Simulation summary

PET-OMat-S (machine-learned potential) gives V2CoBa3O9 (space group P-3m1, trigonal) a lowest optical phonon frequency at Γ (imaginary shown as negative) of -261.6 cm⁻¹.

DFT-PBEsol gives Sn2CuCo9 (space group P-3m1, trigonal) a DOS near E_F (about ±0.4 eV) of 1.284 states/eV per atom, a degree of spin polarisation around E_F of -67.14 % and a maximum local spin moment of 1.783 Bohr magnetons.

hybrid DFT (HSE06) gives GaPd2La (space group P6_3/mmc, hexagonal) a calculated energy band gap of 0.00 eV.

DFT (r2SCAN) gives AlZn2NaSe4 (space group Aem2, orthorhombic) a conduction-band effective mass of 0.18 m_e.

HISS+SOC gives NbW7 (space group P4/mmm) (at 12 GPa) a cell volume per atom of 15.4 Å^3/atom.

hybrid DFT (HSE06) predicts that Sc4HgP4Te (space group R3m, rhombohedral) (using the HgIn4P4Te cell parameters) has a calculated lowest direct bandgap of 1.623 eV.

DFT-PBEsol predicts that CuCoRhNb (space group F-43m, cubic) (remark: without LO-TO splitting) has a highest Γ-point phonon frequency of 229 cm⁻¹.

DFT (r2SCAN) predicts that Cs2NiRhS4 (space group P2/c) (-1% uniaxial strain along [010]) has a DOS near E_F (about ±0.4 eV) of 0.286 states/eV per atom, a degree of spin polarisation around E_F of 92.44 %, a maximum local spin moment of 0.955 Bohr magnetons, a ΔE vs. the undeformed cell of 0.717 meV atom⁻¹ and a uniaxial stress (+ tensile, − compressive) of -0.963 GPa.

Experiment gives unstrained SnO2 (P42/mnm) a band gap of 3.5 eV (approximate). DFT-PBEsol gives SnO2 (space group I4/m, tetragonal) (sheared by +3.38% between the [100] and [001] axes) a calculated lowest direct bandgap of 2.039 eV.

DFT-PBEsol predicts that GaFeMo (space group I4mm, tetragonal) (remark: doubtful) has a lowest optical phonon frequency at Γ (imaginary shown as negative) of 191.3 cm⁻¹.

hybrid DFT (HSE06) predicts that Cr5NiTe8 (space group P2/m) (-0.5% biaxial strain in the (001) plane) (remark: doubtful) has a maximum local spin moment of 3.490 Bohr magnetons.

DFT-PBEsol predicts that Sn2GeO3 (space group C2/c, monoclinic) has a cell volume per atom of 15.4 Å^3/atom.